Simulation summary

| Crystal | Symmetry | Case | Functional | Computed band gap [eV] | experiment |
|---|---|---|---|---|---|
| TiWC | P3m1, No. 156 | - | DFT (PBEsol) | 0.00 | - |
| sphalerite (zinc monosulfide) | - | +1.5% uniaxial strain along [111], other dimensions held | GW (G₀W₀@PBE) | 3.28 | ZnS (sphalerite, F-43m): band gap 3.8 eV (p-type) |